Computed values

Within evGW0@r2SCAN, AlSc2Y2N5 (R3m, #160) (-2% [1-100] uniaxial strain) is found to have a calculated E_g^dir of 1.694 eV.